* gaseous SnH3Cl, name: chlorotrihydridotin: ωB97X-D3(BJ) Sn-H distance (center to ligand) 1.694 Å, Sn-Cl distance 2.325 Å, Cl-Sn-H angle 106 degrees, H-Sn-H angle 113 degrees